First-principles data

## MgGd3O (No. 166), Mg-site Zn, 1 in 6
DFT (PBEsol) results
density of states within about 0.4 eV of the Fermi level: 1.182 states/eV per atom
spin polarisation near the Fermi level: -0.53 %
net spin moment of the cell: 0.116 μB
largest spin moment on one atom: 6.969 μB

## Pb4Hf2Ti2SeO11 (P1), middle pair
DFT (PBEsol) results
interaction energy of the pair (negative for attraction): -1.040 eV

## ordered Hf0.25Ti0.75In0.5Al0.5 (No. 107)
RPA@r²SCAN results
energy of mixing from Ti2InAl and Hf2InAl in the P4/mmm structure: 1.583 meV/atom

## Cs2CoSiO4 (No. 36)
r²SCAN+rVV10 results
computed widest gap near the Fermi level: 1.995 eV
computed gap between filled and empty levels: 1.995 eV

## Mn2RuSn (F-43m), (110) surface, 8.6 Å film
DFT (PBEsol) results
remark: doubtful
magnetic moment: 0.9 μB per atom

## Pd7SnSb2 (No. 139), neutral Pd self-interstitial, 30-atom cell, from the pure elements
PET-MAD-S 1.6 (machine-learned potential) results
formation energy: -0.4 eV

## CoGe (cobalt monogermanide) (No. 62), (100) face, 8.0 Å film
PBEsol+DMFT results
largest lasting moment of a d shell in the paramagnet: 0.764 μB
largest instantaneous moment of a d shell: 1.551 μB
mass enhancement of the quasiparticles: 2.329

## LaAl2Si2 (I4/mmm), neutral La vacancy, 45-atom cell
DFT (r2SCAN) results
density of states within about 0.4 eV of the Fermi level: 0.392 states/eV per atom

## WRuNi2 (100) (No. 139), 3.6 Å film
DFT (r2SCAN) results
density of states within about 0.2 eV of the Fermi level: 0.820 states/eV per atom

## Ni5As2 (No. 72)
r²SCAN+rVV10 results
computed band gap: 0.0 eV

## LaScO3 (lanthanum scandate) (No. 11)
TASK results
remark: doubtful
electron effective mass: 1.71 electron masses

## ordered Si0.625Ge0.375O2 (No. 1)
DFT (PBEsol) results
volume: 12 Å³ per atom

## Ga2Sn2Bi (No. 139)
DFT (PBEsol) results
density of states within about 0.2 eV of the Fermi level: 0.536 states/eV per atom

## TaNb2Mo3 (No. 38)
hybrid DFT (HSE06) results
density of states within about 0.2 eV of the Fermi level: 0.587 states/eV per atom

## Mg6RhAg (No. 139)
r²SCAN+D3(BJ) results
density of states within about 0.4 eV of the Fermi level: 0.328 states/eV per atom

## NiSb2O6 (nickel antimonate) (No. 136), (100) face, 7.0 Å film
DFT (PBEsol) results
magnetic moment: 0.2 μB per atom